Simulation summary

We ran DFT (LDA) on CoNiGeSi (space group Pm, no. 6) ((001) biaxial strain, ε∥ = +2%, ε⊥ = 0) and found that its mean nearest-neighbour (NN) spacing is 2.288 Å, its min. Ni–1NN distance is 2.256 Å and its d_max from Ni to its first coordination shell is 2.836 Å. We ran DFT-PBE on a sheet of BaPbSn2F8 (biaxially strained in plane by +3%) and found that its mean nearest-neighbour (NN) spacing is 2.262 Å, its thickness d from the bottommost to the topmost atom is 6.432 Å, its min. Sn–1NN distance is 2.050 Å and its d_max from Sn to its first coordination shell is 2.332 Å. We ran DFT-PBEsol on ordered Mg0.2Cd0.2Zn0.6Se (space group R3m, no. 160) (lattice fixed to that of MgCdZn3S5) and found that its mean nearest-neighbour (NN) spacing is 2.360 Å and its ⟨d⟩ from the Se site to its 4 NNs is 2.390 Å. We ran DFT-PBE on Ti2CN (space group P-3m1, no. 164) (+2.25% strain along [0001], no Poisson relaxation) and found that its mean nearest-neighbour (NN) spacing is 2.163 Å, its min. N–1NN distance is 2.182 Å and its d_max from N to its first coordination shell is 2.182 Å. When Au3In2Sn3 (space group Pm, no. 6) ((010) biaxial strain, ε∥ = -3.6%, ε⊥ = 0) is calculated with DFT-PBE, the mean nearest-neighbour (NN) spacing is 2.829 Å, the min. Sn–1NN distance is 2.814 Å and the d_max from Sn to its first coordination shell is 3.558 Å. When Sr2ZrRuO6 (space group C2/m, no. 12) (+1.5% strain along [100], no Poisson relaxation) is calculated with DFT-PBEsol, the mean nearest-neighbour (NN) spacing is 2.105 Å, the min. Ru–1NN distance is 1.979 Å and the d_max from Ru to its first coordination shell is 1.988 Å. When cubic CsPbBr3 (shear strain of +3.6% between the [001] and [110] directions) is calculated with DFT-PBEsol, the mean nearest-neighbour (NN) spacing is 3.172 Å, the min. Cs–1NN distance is 4.103 Å and the d_max from Cs to its first coordination shell is 4.209 Å. We ran DFT-PBEsol on AgLiBi2O6 (space group R3) (on the lattice of NaLiBi2O6) and found that its mean nearest-neighbour (NN) spacing is 2.103 Å and its ⟨d⟩ from the Ag site to its 6 NNs is 2.453 Å. When a sheet of ordered BiAsSe0.5Te2.5 (lattice fixed to that of Bi2Sb2SeTe5) is calculated with DFT-PBEsol, the mean nearest-neighbour (NN) spacing is 2.817 Å, the thickness d from the bottommost to the topmost atom is 7.072 Å and the ⟨d⟩ from the As site to its 6 NNs is 2.918 Å. When HfZrAs4 (space group Pmn21) (+3% biaxial strain in the (100) plane, other dimensions held) is calculated with DFT (LDA), the mean nearest-neighbour (NN) spacing is 2.733 Å, the min. Zr–1NN distance is 2.805 Å and the d_max from Zr to its first coordination shell is 3.027 Å. We ran DFT-PBEsol on Pt3In3Sn2 (space group Pm, no. 6) (lattice fixed to that of Pt3Cd3Sn2) and found that its mean nearest-neighbour (NN) spacing is 2.700 Å and its mean first-shell distance at the In site is 3.020 Å. We ran DFT (LDA) on Sr2CdWO6 (space group I4/m) (on the lattice of Sr2MgWO6) and found that its mean nearest-neighbour (NN) spacing is 2.007 Å and its ⟨d⟩ from the Cd site to its 6 NNs is 2.131 Å. When hexagonal diamond Sn is calculated with DFT-PBEsol, the mean nearest-neighbour (NN) spacing is 2.825 Å, the lattice constant a is 4.610 Å, the c is 7.571 Å and the ⟨d⟩ from the Sn site to its 4 NNs is 2.828 Å. When Ca2AsVO6 (space group I4/m, no. 87) (lattice fixed to that of Ca2SbVO6) is calculated with DFT-PBE, the mean nearest-neighbour (NN) spacing is 2.056 Å and the ⟨d⟩ from the As site to its 6 NNs is 1.938 Å. We ran DFT-PBEsol on ordered Cd2Ge0.5Si0.5O4 (space group P3m1, no. 156) (lattice fixed to that of Zn4GeSiO8) and found that its mean nearest-neighbour (NN) spacing is 1.790 Å and its ⟨d⟩ from the Cd site to its 6 NNs is 2.164 Å. When a sheet of ordered PtSe0.25S1.75 (biaxially strained in plane by +2%) is calculated with DFT-r2SCAN, the mean nearest-neighbour (NN) spacing is 2.413 Å, the thickness d from the bottommost to the topmost atom is 2.591 Å, the min. Se–1NN distance is 2.506 Å and the d_max from Se to its first coordination shell is 2.506 Å. When ordered Zr0.5Ti0.5N (space group P4/mmm, no. 123) (-1.5% strain along [001], no Poisson relaxation) is calculated with DFT-PBEsol, the mean nearest-neighbour (NN) spacing is 2.165 Å, the min. Ti–1NN distance is 2.165 Å and the d_max from Ti to its first coordination shell is 2.203 Å. When In2AsBi (space group P-4m2) (on the lattice of In2AsSb) is calculated with DFT-PBEsol, the mean nearest-neighbour (NN) spacing is 2.869 Å and the ⟨d⟩ from the Bi site to its 10 NNs is 3.193 Å. When TaVO5 (space group P2/m, no. 10) ((001) biaxial strain, ε∥ = +3%, ε⊥ = 0) is calculated with DFT-PBEsol, the mean nearest-neighbour (NN) spacing is 1.789 Å, the min. O–1NN distance is 1.660 Å and the d_max from O to its first coordination shell is 1.965 Å. We ran DFT-PBE on SrFeO2 (space group P4/mmm, no. 123) (lattice fixed to that of CaFeO2) and found that its mean nearest-neighbour (NN) spacing is 2.073 Å and its ⟨d⟩ from the Sr site to its 8 NNs is 2.512 Å. When VZr3N4 (space group Cmmm, no. 65) (lattice fixed to that of HfZr3N4) is calculated with DFT-PBE, the mean nearest-neighbour (NN) spacing is 2.279 Å and the ⟨d⟩ from the V site to its 6 NNs is 2.268 Å. We ran DFT-PBE on Bi4AsO4Br (space group C2/m) (-3% uniaxial strain along [100], other dimensions held) and found that its mean nearest-neighbour (NN) spacing is 2.427 Å, its min. Br–1NN distance is 3.302 Å and its d_max from Br to its first coordination shell is 4.168 Å. When ordered Ta1.5Nb1.5VN4 (space group P3m1, no. 156) (-3% strain along [11-20], no Poisson relaxation) is calculated with DFT-r2SCAN, the mean nearest-neighbour (NN) spacing is 2.152 Å, the min. Nb–1NN distance is 2.188 Å and the d_max from Nb to its first coordination shell is 2.219 Å. We ran DFT-PBEsol on NbCo3 (space group Pm-3m, no. 221) (lattice fixed to that of NbIr3) and found that its mean nearest-neighbour (NN) spacing is 2.745 Å and its ⟨d⟩ from the Co site to its 12 NNs is 2.745 Å.